tetragonal BeI₄Zn (I-4); r²SCAN+rVV10; volume: 34.1 Å³/atom
PbMo2S4 (R-3m); r²SCAN; volume: 21.3 Å³/atom
rhombohedral B₂H₈NaRb (R-3m); r²SCAN+rVV10; volume: 11.1 Å³/atom
PdPtP4 (P-1); r²SCAN; volume: 16.6 Å³/atom
orthorhombic Cl₂OSW (Imm2); r²SCAN+rVV10; volume: 23.5 Å³/atom
AuAlS2 (R-3m); vdW-DF-cx; volume: 19.2 Å³/atom
tetragonal B₄Ir₂NdRu₂ (I4₁cd); r²SCAN+rVV10; volume: 11.9 Å³/atom
rhombohedral Al₄Li₅Ru₂ (R-3m); GGA-PBE; volume: 14.5 Å³/atom
Rb2TaNbO6 (C2/m); r²SCAN; volume: 16.7 Å³/atom
monoclinic O₈SbTa₂Tb (C2); r²SCAN; volume: 12.6 Å³/atom
rhombohedral Cu₅Li₉Si₅ (R3m); r²SCAN; volume: 12.2 Å³/atom
tetragonal AlCuLi₂ (P4₂/mmc); r²SCAN+rVV10; volume: 13.6 Å³/atom